Calculated properties

Crystal & Space group & Method & Result \\
\hline
LiCm5S8 & I-4 & r²SCAN shifted to the HSE06 gap & calculated optical absorption onset relative to Eg 0.36 eV; direct optical absorption onset E_onset at 10 μm⁻¹ 3.23 eV; direct-transition absorption coefficient α(589 nm) 0.00 per μm; ideal solar cell efficiency η (thickness L = 0.5 μm, direct absorption) 8.0 % \\
C13H19ClINO & P-1 & r²SCAN+rVV10 & 2p-projected electron count per N site in the occupied bands 3.5; DOS-weighted average of E − E_VBM over occupied N 2p states -8.04 eV; 5p-projected electron count per I site in the occupied bands 5.7; DOS-weighted average of E − E_VBM over occupied I 5p states -0.28 eV; 3p-projected electron count per Cl site in the occupied bands 5.1; DOS-weighted average of E − E_VBM over occupied Cl 3p states -3.72 eV \\
Li2TiF6 & P42/mnm & r²SCAN & electron DOS effective mass 33 m₀; effective density of states in the conduction band at 300 K 4.8e+21 cm^-3; CB1–CB2 separation 0.00 eV; effective hole mass 4.2 m₀; density-of-states mass md* for holes 3.9 m₀; valence-band effective DOS at 300 K 1.9e+20 cm^-3 \\
monoclinic Ca2ZrSi4O12 & P21/m, no. 11 & r²SCAN & mean Bader atomic volume of calcium 12.5 Å^3; mean Bader atomic volume of zirconium 10.0 Å^3; mean Bader atomic volume of silicon 2.8 Å^3; mean Bader atomic volume of oxygen 17.1 Å^3 \\
rhombohedral FeV6Sb3O24 & R3, no. 146 & r²SCAN+U & bulk modulus K 34 GPa \\
monoclinic Zn3SnF8 & Cm, no. 8 & r²SCAN & nearest-neighbour Zn–F distance 1.86 angstrom; nearest-neighbour Sn–F distance 2.03 angstrom \\
rhombohedral CsPCl6 & R-3m, no. 166 & r²SCAN+rVV10 & conduction-band effective mass 0.96 m₀ \\
orthorhombic HfZr2NiIr2Al3 & Amm2, no. 38 & r²SCAN & 11 component of the elastic stiffness tensor in Voigt notation 198 GPa; 12 component of the elastic stiffness tensor in Voigt notation 155 GPa; 13 component of the elastic stiffness tensor in Voigt notation 151 GPa; 22 component of the elastic stiffness tensor in Voigt notation 257 GPa; 23 component of the elastic stiffness tensor in Voigt notation 101 GPa; 33 component of the elastic stiffness tensor in Voigt notation 260 GPa \\
monoclinic Li2PbSnSeS3 & Cm, no. 8 & r²SCAN shifted to the HSE06 gap & static index of refraction (electronic only) 2.57; optical dielectric constant 6.63; refractive index n (λ = 589 nm) 2.83; optical birefringence (λ → ∞) 0.074; birefringence (λ = 589 nm) 0.127; νd 6.9 \\
monoclinic Y2BrCl2 & C2/m, no. 12 & r²SCAN+rVV10 & conduction-band effective mass 1.50 m₀ \\
orthorhombic LaSc3Au2 & Pmc21, no. 26 & r²SCAN & zz component of the La electric-field-gradient tensor in its principal axis system 11.1 ×10²¹ V/m²; EFG asymmetry parameter η at the La site 0.30; magnitude of the La quadrupole coupling constant 55.2 MHz; highest nuclear quadrupole resonance frequency of lanthanum 11.7 MHz \\
tetragonal CaCo2N2 & I4/mcm, no. 140 & r²SCAN & mean Bader charge on calcium atoms 1.48 e; mean Bader charge on cobalt atoms 0.55 e; mean Bader charge on nitrogen atoms -1.29 e \\
trigonal CaGa2Si2 & P-3m1, no. 164 & r²SCAN & zz component of the Ca electric-field-gradient tensor in its principal axis system 0.45 ×10²¹ V/m²; EFG asymmetry parameter η at the Ca site 0.00; magnitude of the Ca quadrupole coupling constant 0.445 MHz; highest nuclear quadrupole resonance frequency of calcium 0.095 MHz; zz component of the Ga electric-field-gradient tensor in its principal axis system 4.94 ×10²¹ V/m²; EFG asymmetry parameter η at the Ga site 0.00 \\
TbCo2In & Pmma & r²SCAN & product of resistivity and electron mean free path along the least favourable axis 62.3 ×10⁻¹⁶ Ω m² \\
orthorhombic SbTe & Imm2, no. 44 & r²SCAN+rVV10 & imaginary part of the dielectric constant due to interband transitions at 0.5 eV 61; imaginary part of the dielectric constant due to interband transitions at 0.75 eV 36; imaginary part of the dielectric constant due to interband transitions at 1 eV 36; imaginary part of the dielectric constant due to interband transitions at 1.25 eV 39; imaginary part of the dielectric constant due to interband transitions at 1.5 eV 34; imaginary part of the dielectric constant due to interband transitions at 2 eV 22 \\
YBiSiO5 & Pbca & r²SCAN & V/N 13.3 Å³ per atom \\